First-principles data

compound & symmetry & system & experiment & functional & ionization energy [eV] \\
\hline
HgZnTeSe & R3m & (11-20) surface & - & r²SCAN+rVV10 & 5.49 \\
Ba3 O7 Ti2(001) surface & I4/mmm & - & - & r²SCAN & 3.35 \\
La1 O1 P1 Zn1(102) surface & P4/nmm & - & - & r²SCAN & 3.87 \\
F4 Li1 Lu1(112) surface & I4$_{1}$/a & - & - & r²SCAN & 8.68 \\
In1 S1 Sb1(001) surface & Pnma & - & - & r²SCAN+rVV10 & 5.40 \\
Mg1 Sb2 Te4(0001) surface & R-3m & - & - & r²SCAN+rVV10 & 4.97 \\
Al1 As1(110) surface & - & - & Al1 As1 (F-43m): ionisation energy = 6 eV & r²SCAN & 5.61 \\
Cl1 I3 Te1(010) surface & Pmn2$_{1}$ & - & - & r²SCAN+rVV10 & 6.64 \\
monoclinic AgSbS$_{2}$(101) surface & C2/c & - & - & r²SCAN+rVV10 & 5.17 \\
O2 Rb1 Sc1(10-14) surface & R-3m & - & - & r²SCAN & 3.66 \\
In1 Se3 Si1(0001) surface & P-31m & - & - & r²SCAN+rVV10 & 6.16 \\
Mn1 S4 Zn3(102) surface & I-42m & - & - & r²SCAN+rVV10 & 6.03 \\
Cu1 S3 Tl1 Zr1(010) surface & Cmcm & - & - & r²SCAN & 4.00 \\
C5 Co1 Mg4 Ni2(001) surface & P-1 & - & - & r²SCAN+rVV10 & 3.46 \\
O2 Sr1(001) surface & I4/mmm & - & - & r²SCAN+rVV10 & 5.11 \\
SrPa2O6 & P-3m1 & (01-11) surface & - & r²SCAN+rVV10 & 6.48 \\
Ca2 O7 V2(010) surface & P-1 & - & - & r²SCAN & 7.38 \\
Ba1 Li2 Mg1 O8 P2(0001) surface & P-3 & - & - & r²SCAN & 5.37 \\
CdGeO3 & C2/c & (010) surface & - & r²SCAN & 7.10 \\
TlCuHfS3 & Cmcm & (010) surface & - & r²SCAN & 3.91 \\
Ba2OTe & P4/nmm & (001) surface & - & r²SCAN & 4.09 \\
orthorhombic ZnGeN$_{2}$(100) surface & - & - & - & r²SCAN & 5.61 \\
Ge1 K2 Te4(100) surface & P2$_{1}$/c & - & - & r²SCAN & 4.78 \\
K2Zn3O4 & C2/c & (110) surface & - & r²SCAN & 3.09 \\